Computed values

formula  symmetry  case  theory  remark  result
trigonal MoSiC2  P3m1, No. 156  +0.8% biaxial strain in the (10-10) plane  LDA  -  DOS near EF (about ±0.2 eV) 0.415 states/eV per atom; energy difference ΔE with respect to the unstrained lattice 1.658 meV/atom; average in-plane normal stress (+ tensile, − compressive) 3.444 GPa
rhombohedral Sn2NaAs2  R-3m, No. 166  +1.5% biaxial strain in the (0001) plane, other dimensions held  PBEsol  -  DOS near EF (about ±0.2 eV) 0.345 states/eV per atom; energy difference ΔE with respect to the unstrained lattice 4.020 meV/atom; average in-plane normal stress (+ tensile, − compressive) 1.636 GPa
TiRh  P-6m2  -  PBEsol  -  DOS near EF (about ±0.2 eV) 1.471 states/eV per atom; ⟨vF⟩ 2.638 10⁵ m/s
trigonal Pt2Rh  P-3m1, No. 164  +1.5% biaxial strain in the (0001) plane  revPBE  -  DOS near EF (about ±0.2 eV) 1.895 states/eV per atom; ⟨vF⟩ 3.525 10⁵ m/s
PdCoSi4  P4/mmm  -  PBE  -  DOS near EF (about ±0.2 eV) 0.232 states/eV per atom
orthorhombic CuNi3Co4  Pmmm, No. 47  +3% uniaxial strain along [010]  WC  -  DOS near EF (about ±0.2 eV) 1.113 states/eV per atom; degree of spin polarisation around EF -71.55 %; largest single-site spin moment (m_max) 1.637 μ_B
Sr2TiCrO6  P4/mmm  -0.75% biaxial strain in the (001) plane  PBE  -  DOS near EF (about ±0.2 eV) 0.307 states/eV per atom; degree of spin polarisation around EF 99.54 %; largest single-site spin moment (m_max) 1.849 μ_B; energy difference ΔE with respect to the unstrained lattice 1.457 meV/atom; average in-plane normal stress (+ tensile, − compressive) -2.588 GPa
cubic AlRu2Mo  Fm-3m, No. 225  on the lattice of MoCo2Al  LDA  -  DOS near EF (about ±0.2 eV) 0.606 states/eV per atom; ⟨vF⟩ 3.478 10⁵ m/s; polycrystalline shear modulus in the Voigt-Reuss-Hill approximation 168.9 GPa; Hill-averaged Young's modulus 453.7 GPa; elastic constant C11 660.8 GPa; elastic constant C12 391.8 GPa
Hg2Si2S3Te3  C2/m  -  LDA  doubtful  DOS near EF (about ±0.2 eV) 0.350 states/eV per atom
tetragonal VRuBa2O6  P4/mmm, No. 123  -  PBE  -  DOS near EF (about ±0.2 eV) 0.348 states/eV per atom; largest single-site spin moment (m_max) 0.945 μ_B
tetragonal AuLi3Br4  I4/mmm, No. 139  on the lattice of Li3AuCl4  PBE  -  DOS near EF (about ±0.2 eV) 0.072 states/eV per atom
tetragonal WHfS8  P422, No. 89  -  revTPSS  -  DOS near EF (about ±0.2 eV) 0.289 states/eV per atom